Computed values

compound & case & functional & remark & result \\
\hline
isolated slab with 8 metal-atom layers built from bulk P21/c HfO2 in the (-111) orientation & pristine surface & r2SCAN+rVV10 & not checked against measurements & average Bader charge on the cations of cation plane 1, counting inwards from the surface (mean of the two sides) 2.62 e; average Bader charge on the cations of cation plane 2, counting inwards from the surface (mean of the two sides) 2.66 e; average Bader charge on the cations of cation plane 3, counting inwards from the surface (mean of the two sides) 2.66 e; average Bader charge on the cations of cation plane 4, counting inwards from the surface (mean of the two sides) 2.66 e \\
free-standing ZrO2 slab (parent phase: polar orthorhombic Pca21, orientation: (101), cation layers: 4) & c as the polar axis, unpassivated & r2SCAN+rVV10 & not checked against measurements & layer-averaged cation Bader charge (cation layer 1, numbered from the positive face of the polarisation) 2.58 e; layer-averaged cation Bader charge (cation layer 2, numbered from the positive face of the polarisation) 2.66 e; layer-averaged cation Bader charge (cation layer 3, numbered from the positive face of the polarisation) 2.66 e; layer-averaged cation Bader charge (cation layer 4, numbered from the positive face of the polarisation) 2.60 e \\
free-standing Hf0.5Zr0.5O2 slab (parent phase: polar orthorhombic Pca21, orientation: (100), cation layers: 2) & c as the polar axis, Hf layers alternating with Zr layers, each surface carrying 2 adsorbed H2O per 26 Å² & r2SCAN+rVV10 & not checked against measurements & layer-averaged cation Bader charge (cation layer 1, numbered from the positive face of the polarisation) 2.66 e; layer-averaged cation Bader charge (cation layer 2, numbered from the positive face of the polarisation) 2.66 e \\